Simulation summary

DFT-PBEsol run on GaTe (gallium telluride), Ga_Te (q = 0) center in a sheet, 36-atom cell, Ga-rich finished: E_f = 1.57 eV
DFT-PBEsol run on tetragonal Y2AuCuSb4 (P-4m2), Au_Sb (q = 0) center (site 3 of 3), 32-atom cell, from the pure elements finished: E_f = 0.70 eV
DFT (LDA) run on triclinic Si6Ge5Sn (P1), Va_Si (q = 0) center (site 4 of 6), 24-atom cell, from the pure elements (remark: doubtful) finished: E_f = 1.90 eV
DFT-PBE run on monoclinic Ru3Rh2NiAl6 (C2/m), Va_Ru (q = 0) center (14-fold site), 24-atom cell, from the pure elements finished: E_f = 1.50 eV